Computed values

r²SCAN+rVV10 predicts that CaAl2O4 (P6322) has an E_f of -3.22 eV atom⁻¹. As measured, CaAl2O4 (P21/c) has a formation enthalpy of -556.18 kcal/mol, or -3.4455 eV/atom (298 K). r²SCAN gives Pd5AlP (P4/mmm) a total magnetic moment per atom of 0.00 Bohr magnetons per atom.